Within rev-vdW-DF2, the SiF2CH3/Mo(110) adsorption system (remark: this method missed its lab check) is found to have an E_f (vs. CH4(g), SiH4(g), HF(g), H2(g)) of -3.58 eV.